Computed values

[r2SCAN + spin-orbit coupling] MgZr(SO₄)₃ (R3c), electrons as charge carriers (remark: The electrons are so heavy that they may hop rather than move in bands, which the calculation assumes): Seebeck coefficient at 600 K (doping 1e+18 per cm³) = -756 μV/K, Seebeck coefficient at 600 K (doping 1e+19 per cm³) = -558 μV/K, Seebeck coefficient at 600 K (doping 1e+20 per cm³) = -359 μV/K, Seebeck coefficient at 600 K (doping 1e+21 per cm³) = -156 μV/K
[r2SCAN+rVV10] C6ON2S4F (Cmc21) (remark: without LO-TO splitting): highest zone-center phonon = 1557 cm⁻¹
[r2SCAN+rVV10 and r2SCAN] In3AlAs4 (P-43m): mean longitudinal polar phonon = 30 meV
[DFT-r2SCAN] MgHgS2 (R3m): mean longitudinal polar phonon = 29 meV
[r2SCAN+rVV10] Au₃TaTe₄ (P-43m): rms displacement along one axis at 0 K (Au) = 0.042 Å, rms displacement along one axis at 0 K (Ta) = 0.032 Å, rms displacement along one axis at 0 K (Te) = 0.040 Å
[DFT-HSE06] Na2BaCoV2O8 (P-3): electronic permittivity = 3.52, refractive index = 1.88, birefringence = 0.035, reflectance below the gap = 0.093, electronic polarisability = 20.3 Å³ per formula unit
[DFT-r2SCAN] ZnSe₂O₅ (zinc diselenite) (C2/c): static dielectric constant = 10.3
[r2SCAN + spin-orbit coupling] Ba2LuNbO6 (Fm-3m), electrons: Seebeck coefficient at 300 K (doping 1e+18 per cm³) = -663 μV/K, Seebeck coefficient at 300 K (doping 1e+19 per cm³) = -465 μV/K, Seebeck coefficient at 300 K (doping 1e+20 per cm³) = -272 μV/K, Seebeck coefficient at 300 K (doping 1e+21 per cm³) = -93 μV/K
[r2SCAN+rVV10] BiRuO₅ (P1): energy above hull = 159 meV/atom, cohesive energy = 4.28 eV/atom, density = 5.87 g/cm³, formation energy with spin-orbit coupling = -0.856 eV/atom
[DFT-r2SCAN] FePS (P2₁/c): mean phonon frequency (Fe) = 310 cm-1, mean phonon frequency (P) = 336 cm-1, mean phonon frequency (S) = 366 cm-1
[DFT-r2SCAN] AlAsO₄ (aluminum arsenate) (Cmmm), T = 600 K: median free path (heat carriers) = 21 nm, median speed (heat carriers) = 4.9 km/s, median lifetime (heat carriers) = 3.7 ps
[r2SCAN + spin-orbit coupling] Ag₂CdSnTe₄ (I-42m) (remark: The undoped crystal's own electrons and holes change the coefficient by 10 μV/K or more up to 10¹⁹ per cm³ at 300 K, up to 10¹⁹ at 600 K and up to 10²⁰ at 900 K, and the second set's often at heavier doping and lower temperature too. Those values, of which some even have their sign reversed, hang on the gap, and on giving electrons and holes the same relaxation time. r2SCAN usually makes a gap too narrow. HSE06 gives these bands a gap of 0.38 eV): undoped conductivity over relaxation time (a, 300 K) = 0.31 ×10¹⁸ per Ω m s, undoped conductivity over relaxation time (a, 600 K) = 1.1 ×10¹⁸ per Ω m s, undoped conductivity over relaxation time (a, 900 K) = 2.6 ×10¹⁸ per Ω m s, undoped conductivity over relaxation time (c, 300 K) = 0.26 ×10¹⁸ per Ω m s, undoped conductivity over relaxation time (c, 600 K) = 0.95 ×10¹⁸ per Ω m s, undoped conductivity over relaxation time (c, 900 K) = 2.2 ×10¹⁸ per Ω m s